Calculations on Zr2Mn5Sn3 in P4/nmm with r2SCAN (remark: the magnetic order is undecided) yield a largest local moment of 4.04 μB, a magnetic polarization J of 0.43 T, an abs(P(EF)) of 25 % and an energy advantage of parallel spin alignment over the best alternative arrangement of -67 meV per magnetic atom.
Calculations on NiTeSe5 in P1 with r²SCAN+rVV10 yield a largest local moment of 1.09 μB, a magnetic polarization J of 0.00 T and an abs(P(EF)) of 51 %.
Calculations on CoPd4Cu3 in Im-3m with r2SCAN yield a largest local moment of 2.32 μB, a magnetic polarization J of 0.31 T, an abs(P(EF)) of 59 % and an energy advantage of parallel spin alignment over the best alternative arrangement of 45 meV per magnetic atom.
With HSE06+D3, we obtain for V2MoO7 in P-1 a largest local moment of 1.45 μB, a magnetic polarization J of 0.00 T and an energy advantage of parallel spin alignment over the best alternative arrangement of -5 meV per magnetic atom.
Calculations on Ag4RuO5 in P-1 with r2SCAN yield a largest local moment of 1.32 μB and an energy advantage of parallel spin alignment over the best alternative arrangement of -65 meV per magnetic atom.
With r2SCAN, we obtain for ZrNb2CrFe4 in R3m a largest local moment of 2.45 μB, a magnetic polarization J of 0.00 T, an abs(P(EF)) of 0.00 % and an energy advantage of parallel spin alignment over the best alternative arrangement of -63.4 meV per magnetic atom.
Calculations on TiV2S7 in P-1 with HSE06+D3 (remark: the magnetic order is undecided) yield a largest local moment of 1.37 μB and a magnetic polarization J of 0.07 T.
With r²SCAN+U, we obtain for Mn2SiO5 in C2/c a largest local moment of 3.33 μB, a magnetic polarization J of 0.00 T and an energy advantage of parallel spin alignment over the best alternative arrangement of -41.8 meV per magnetic atom.
With HSE06, we obtain for BaMn3FeF11 in R3c a largest local moment of 4.25 μB, a magnetic polarization J of 0.50 T and an energy advantage of parallel spin alignment over the best alternative arrangement of -35 meV per magnetic atom.
Calculations on Sc3AlCrN5 in Cm with r2SCAN yield a largest local moment of 2.38 μB, a magnetic polarization J of 0.00 T, an abs(P(EF)) of 0.00 % and an energy advantage of parallel spin alignment over the best alternative arrangement of -71 meV per magnetic atom.
Calculations on SrCuS2O6 in P21/c with r2SCAN (remark: the magnetic order is undecided) yield a largest local moment of 0.56 μB, a magnetic polarization J of 0.08 T and an energy advantage of parallel spin alignment over the best alternative arrangement of 0.0 meV per magnetic atom.
With PBEsol, we obtain for SrScO in P2/m (remark: the magnetic order is undecided) a largest local moment of 0.09 μB, a magnetic polarization J of 0.01 T, an abs(P(EF)) of 15 % and an energy advantage of parallel spin alignment over the best alternative arrangement of 3 meV per magnetic atom.
Calculations on Ba3Zn3N4 in Pmmm with r2SCAN yield a largest local moment of 0.28 μB, a magnetic polarization J of 0.01 T and an abs(P(EF)) of 7 %.
Calculations on Cr2InSi in P4/nmm with r2SCAN yield a largest local moment of 2.35 μB, a magnetic polarization J of 0.00 T and an abs(P(EF)) of 0.00 %.
Calculations on TiCu3Au2 in P-62m with r2SCAN (remark: the magnetic order is undecided) yield a largest local moment of 0.16 μB, a magnetic polarization J of 0.04 T, an abs(P(EF)) of 7 % and an energy advantage of parallel spin alignment over the best alternative arrangement of 2 meV per magnetic atom.
With r2SCAN, we obtain for Pt3AlO2 in R-3m (remark: the magnetic order is undecided) a largest local moment of 0.30 μB, a magnetic polarization J of 0.07 T, an abs(P(EF)) of 17 % and an energy advantage of parallel spin alignment over the best alternative arrangement of 0.0 meV per magnetic atom.